DFT results

r2SCAN+rVV10 run on a free-standing (01-11) film of 6 cation layers cut from hexagonal (P-3m1) La2O3, indexed on a 3.9 × 3.9 × 6.1 Å cell, 2×1 cell, with 2 × (O added as a peroxide) on each face per 55 Å² cell (remark: not checked against measurements) finished: mean bond length of peroxide O bound to 5 cations (at the surface) = 2.71 Å, mean Bader charge of peroxide O bound to 5 cations (at the surface) = -0.82 e